DFT results

r2SCAN+D3(BJ) run on Ga2SeS (space group C2/m, monoclinic), 2D slab, thickness 1 layer (remark: doubtful) finished: hole mass (harmonic mean over directions) = 3.171 m_e
revTPSS run on L12 TaIr3 (space group Pm-3m), neutral C interstitial, 32-atom cell finished: density of states within about 0.4 eV of the Fermi level = 0.392 states/eV per atom
r²SCAN run on Ga2InScN4 (space group P2/m, monoclinic) (remark: doubtful: it includes the strain energy of another functional's geometry) finished: formation energy = -0.57 eV per atom
PBEsol run on Ge2SbAuTe5 (space group P3m1), (11-20) surface, 6.5 Å film finished: ionization energy = 4.46 eV
PBE+D3 run on Al4GaAs5 (100) (space group I-4, tetragonal), 13.5 Å thick layer (remark: doubtful: it includes the strain energy of another functional's geometry) finished: surface energy = 1.37 J/m²
PBE run on Li3Cl2Br (space group P3m1) finished: formation energy = -1.80 eV per atom
PBE0@PBE run on SnZnCdGeO6 (space group R3, rhombohedral), neutral tin self-interstitial, 40 atoms/cell finished: calculated widest gap near the Fermi level = 2.385 eV, calculated gap between filled and empty levels = 2.385 eV
PBE+D3(BJ) run on HfSTe (space group P3m1, trigonal) finished: lattice constant a = 3.737 Å, lattice constant c = 6.230 Å, density = 7.452 g/cm³, mean distance to the nearest neighbour = 2.651 Å, mean spacing of the layers = 6.230 Å